Computed values

SrRh3C (Pm-3m)
functional: DFT (r2SCAN)
formation energy per atom: -0.1 eV/atom